## monoclinic lanthanum chromium oxide La₂CrO₆(001) (C2/c), 16.0 Å thick film
optB88-vdW results
remark: doubtful: it includes the strain energy of another functional's geometry
surface energy: 0.92 J/m²

## tetragonal Ga2 Nb1 O8 P1 (P4̄)
SG4 results
volume: 18.7 Å³ per atom